Computed values

Q: What does r²SCAN give for the (100) surface of ScPtPdZn (I-4m2) (6.1 Å film)?
A: The mean NN distance is 2.667 angstrom, the film thickness measured between the outermost atomic centers is 4.478 angstrom and the shortest nearest-neighbor distance is 2.598 angstrom.

Q: What does r²SCAN give for the (001) surface of Au3In (Pmmn) (15.4 Å film)?
A: The mean NN distance is 2.872 angstrom, the film thickness measured between the outermost atomic centers is 13.62 angstrom and the shortest nearest-neighbor distance is 2.832 angstrom.

Q: What does r²SCAN give for a (10-10)-oriented Ca3Pd2Ga3Ge surface (P-62m, no. 189) (18.8 Å thick film)?
A: The mean NN distance is 2.772 angstrom, the film thickness measured between the outermost atomic centers is 17.67 angstrom and the shortest nearest-neighbor distance is 2.568 angstrom.

Q: What does r²SCAN give for the (110) surface of LiTiSi2O6 (C2/c) (12.6 Å film)?
A: The mean NN distance is 1.689 angstrom, the film thickness measured between the outermost atomic centers is 12.28 angstrom and the shortest nearest-neighbor distance is 1.594 angstrom.

Task: estimate the r²SCAN result for the (001) surface of LaO3 (Cmcm) (10.4 Å film) (remark: doubtful: the cell's symmetry or starting geometry may have kept it from a lower structure).
Answer: mean NN distance 1.818 angstrom, film thickness measured between the outermost atomic centers 9.520 angstrom and shortest nearest-neighbor distance 1.273 angstrom

Task: estimate the GGA-PBEsol result for the (110) surface of Ti3Mo (Imma) (6.8 Å film).
Answer: mean NN distance 2.606 angstrom, film thickness measured between the outermost atomic centers 4.657 angstrom and shortest nearest-neighbor distance 2.568 angstrom

Task: estimate the r²SCAN result for a (100)-oriented LaRuGe surface (P4/nmm, no. 129) (17.2 Å thick film).
Answer: mean NN distance 2.637 angstrom, film thickness measured between the outermost atomic centers 15.82 angstrom and shortest nearest-neighbor distance 2.465 angstrom

Task: estimate the r²SCAN result for the (100) surface of Ti3MoN2 (C2/m) (4.2 Å film).
Answer: mean NN distance 2.085 angstrom, film thickness measured between the outermost atomic centers 2.485 angstrom and shortest nearest-neighbor distance 2.032 angstrom

Q: What does r²SCAN give for the (100) surface of Ta4FeCo (I422) (9.0 Å film)?
A: The mean NN distance is 2.496 angstrom, the film thickness measured between the outermost atomic centers is 7.585 angstrom and the shortest nearest-neighbor distance is 2.399 angstrom.

Q: What does r²SCAN give for the (010) surface of Y6CSe5 (C2/m) (5.9 Å film)?
A: The mean NN distance is 2.654 angstrom, the film thickness measured between the outermost atomic centers is 4.214 angstrom and the shortest nearest-neighbor distance is 2.445 angstrom.

Q: What does GGA-PBEsol give for the (100) surface of Fe3N2 (Pnma) (8.5 Å film) (remark: doubtful)?
A: The mean NN distance is 1.893 angstrom, the film thickness measured between the outermost atomic centers is 7.772 angstrom and the shortest nearest-neighbor distance is 1.810 angstrom.

Q: What does GGA-PBEsol give for a (100)-oriented Mn2Ga5 surface (P4/mbm, no. 127) (8.7 Å thick film)?
A: The mean NN distance is 2.548 angstrom, the film thickness measured between the outermost atomic centers is 8.117 angstrom and the shortest nearest-neighbor distance is 2.513 angstrom.

Task: estimate the HSE result for a (010)-oriented InAl4PAs4 surface (Cm, no. 8) (8.1 Å thick film).
Answer: mean NN distance 2.417 angstrom, film thickness measured between the outermost atomic centers 6.803 angstrom and shortest nearest-neighbor distance 2.321 angstrom

Task: estimate the r²SCAN result for a (100)-oriented Zr4Ag3 surface (I4/mmm, no. 139) (6.7 Å thick film).
Answer: mean NN distance 2.915 angstrom, film thickness measured between the outermost atomic centers 5.391 angstrom and shortest nearest-neighbor distance 2.871 angstrom

Q: What does r²SCAN give for a (11-20)-oriented NbPtGe surface (P-6m2, no. 187) (10.8 Å thick film)?
A: The mean NN distance is 2.590 angstrom, the film thickness measured between the outermost atomic centers is 8.980 angstrom and the shortest nearest-neighbor distance is 2.459 angstrom.

Task: estimate the GGA-PBEsol result for the (110) surface of SmTl (Pm-3m) (8.2 Å film).
Answer: mean NN distance 3.335 angstrom, film thickness measured between the outermost atomic centers 5.459 angstrom and shortest nearest-neighbor distance 3.323 angstrom

Q: What does HSE06+D3 give for a 2D sheet of Mg2Al2Se3Te2 (P-3m1, no. 164) (thickness of 2 layers)?
A: The mean NN distance is 2.512 angstrom.

Q: What does r²SCAN give for a (11-20)-oriented NbPtCu surface (P-6m2, no. 187) (6.5 Å thick film)?
A: The mean NN distance is 2.588 angstrom, the film thickness measured between the outermost atomic centers is 4.761 angstrom and the shortest nearest-neighbor distance is 2.516 angstrom.

Q: What does HSE give for a (11-20)-oriented KPbP surface (P63mc, no. 186) (8.3 Å thick film)?
A: The mean NN distance is 2.807 angstrom, the film thickness measured between the outermost atomic centers is 6.919 angstrom and the shortest nearest-neighbor distance is 2.594 angstrom.

Q: What does HSE give for a (11-20)-oriented CaHgBr2 surface (R-3m, no. 166) (10.4 Å thick film)?
A: The mean NN distance is 2.992 angstrom, the film thickness measured between the outermost atomic centers is 8.723 angstrom and the shortest nearest-neighbor distance is 2.742 angstrom.

Task: estimate the r²SCAN result for the (10-10) surface of Y3NiSn5 (P-62m) (6.6 Å film).
Answer: mean NN distance 2.812 angstrom, film thickness measured between the outermost atomic centers 4.670 angstrom and shortest nearest-neighbor distance 2.733 angstrom

Q: What does GGA-PBEsol give for a (100) film of CuFeSb (about 8 Å thick, with Mn for the outermost Cu)?
A: The mean NN distance is 2.465 angstrom, the height difference Δz between the highest and lowest atoms is 6.226 angstrom and the first-neighbor distance from a substitutional site to the film's host atoms is 2.534 angstrom.

Task: estimate the HSE result for the (100) surface of MgZnO2 (Pmma) (10.6 Å film).
Answer: mean NN distance 2.100 angstrom, film thickness measured between the outermost atomic centers 8.546 angstrom and shortest nearest-neighbor distance 2.064 angstrom

Task: estimate the r²SCAN result for a (110)-oriented Rh4PdAl5 surface (P4/mmm, no. 123) (8.3 Å thick film).
Answer: mean NN distance 2.536 angstrom, film thickness measured between the outermost atomic centers 6.473 angstrom and shortest nearest-neighbor distance 2.462 angstrom